First-principles data

## ruthenium atom replacing aluminum at the Σ3 [1-10](111) symmetric tilt grain boundary in RuAl of CsCl type, one antisite atom per 0.62 nm²
PBEsol results
remark: not checked against measurements; the fracture surfaces are metastable
antisite-induced change in the ideal work of separation, per antisite atom, in the Rice-Wang model (negative if cohesion is weakened), without migration of the antisite atom to another surface site: 0.27 eV

## Co substituting for Si at the coincidence interface of B20 CoSi(001) with bcc Ta(110), one antisite atom per 1.15 nm², matched at 6:15 surface cells, rotated by 1°, Ta strained by 2.7% and -3.2%
PBEsol results
remark: the same calculation in r2SCAN missed its lab check; an idealized interface, with no sites tried inside the Ta; a lower structure may exist; the interface was relaxed in a higher electronic state; the conductor would break within itself first
Rice–Wang strengthening energy per antisite atom on the CoSi fracture surface (positive if strengthening, negative if embrittling): 0.87 eV

## Si_Ni substitutional defect at the Σ5 (310)[001] symmetric tilt GB in NiSi2 (fluorite), one antisite atom per 0.92 nm²
r²SCAN results
remark: not checked against measurements; the fracture surfaces are metastable; the cut leaves faces that lie above the crystal's plain ones
antisite-induced change in the ideal work of separation, per antisite atom, in the Rice-Wang model (negative if cohesion is weakened), without migration of the antisite atom to another surface site: -0.77 eV
change in the work of separation per area (antisite atom left where the cleavage finds it): -0.13 J/m²
free-surface segregation energy from a substitutional site in bulk NiSi2 (negative if bound) (antisite atom left where the cleavage finds it): -2.37 eV

## Si substituting for Mo at the coincidence interface of tetragonal MoSi2(110) with Ru(0001), one antisite atom per 1.24 nm², matched at 7:19 surface cells, rotated by 4.2°, Ru strained by 1.6% and 1.3%
PBEsol results
remark: the same calculation in r2SCAN missed its lab check; an idealized interface, with no sites tried inside the Ru; a lower structure may exist; a lower, rearranged form isn't counted; the conductor would break within itself first
Rice–Wang ΔW_sep per antisite atom, antisite on the Ru fracture surface (negative = embrittling): -1.06 eV